DFT (PBEsol) gives hexagonal Ag2Cr3Se6Te in P-62m a mean density of states in a window of roughly ±0.4 eV centred on EF of 0.542 states/eV per atom, a spin polarization near the Fermi level of 63.62 % and a maximum local spin moment of 0.635 μ_B.
PBE+D3(BJ) predicts that monoclinic ordered MoS0.75Se0.5Te0.75 in Cm has a B0 of 53 GPa.
MACE-MPA-0 (machine-learned potential) predicts that rhombohedral ordered Si0.5Ge0.25Sn0.25 in R3m has a mean atomic volume of 24 Å³ per atom.
DFT (PBE) gives hexagonal WMo2VSe8 in P-6m2 a mean density of states in a window of roughly ±0.4 eV centred on EF of 0.151 states/eV per atom, a spin polarization near the Fermi level of -25.10 % and a maximum local spin moment of 1.138 μ_B.
HSE06@PBE gives the (010) surface of orthorhombic HfSiO4 in Cmmm (16.4 Å film) a VBM depth below vacuum of 8.3 eV.
r²SCAN+D3(BJ) predicts that the (001) surface of diamond-cubic Ge in Fd-3m (4.3 Å film, hydrogen-capped) has an E_vac − E_CBM of 3.0 eV.
DFT (PBEsol) gives a Pb(Sn) center (8-fold site) in shandite-type Ni3Sn2S2 in R-3m (1 in 8) (remark: doubtful) a mean density of states in a window of roughly ±0.4 eV centred on EF of 0.470 states/eV per atom.
rev-vdW-DF2 predicts that a free-standing 2D crystal of rhombohedral Ti2Te2P in R-3m (3 layers) has a mean density of states in a window of roughly ±0.2 eV centred on EF of 0.467 states/eV per atom.
r2SCAN meta-GGA predicts that the (11-20) surface of Pb2SSe in P3m1 (10.1 Å film) (remark: doubtful: it includes the strain energy of another functional's geometry) has a γ_surf of 0.1 J/m^2.
DFT (PBEsol) predicts that trigonal ordered CdS0.5Se0.5 in P3m1 has an a-axis lattice constant of 4.219 Å and a c-axis length of 20.66 Å.
DFT-LDA predicts that hexagonal ZrWC2 in P-6m2 has a mean density of states in a window of roughly ±0.2 eV centred on EF of 0.178 states/eV per atom.
DFT (PBEsol) gives GaAlNP in Cm a Voigt–Reuss–Hill shear modulus of 62.85 GPa and a VRH-averaged elastic modulus E of 160.2 GPa.
EAM (force field) predicts that the (110) surface of orthorhombic PtPdNi2 in Pmmm (4.3 Å film) has a γ_surf of 2.0 J/m^2.
In experiments on CsBr (Pm-3m), the ionisation energy is 7.29 eV (photoelectric threshold). HSE06 hybrid DFT gives the (001) surface of rock-salt CsBr in Fm-3m (10.8 Å film) a VBM depth below vacuum of 6.4 eV.
DFT (PBE) gives a neutral N vacancy in NaNCO in R3m (52-atom cell) a total spin magnetic moment of the cell of 1 μ_B and a maximum local spin moment of 0.160 μ_B.
DFT (PBE) gives the (100) surface of tetragonal Co2NiSi6 in I4/mmm (3.8 Å film) a work function Φ of 4.7 eV.